First-principles data

## interstitial C at the asymmetric 52.2° grain boundary (3 -4 0)/(2 -11 10) (Σ75) in bcc Mo, site ranked 72 of 140 from the most stable by a learned potential, 0.67 solute atoms per nm²
DFT-r2SCAN results
remark: not checked against measurements
segregation energy relative to the most stable bulk Mo site (negative = bound): -0.92 eV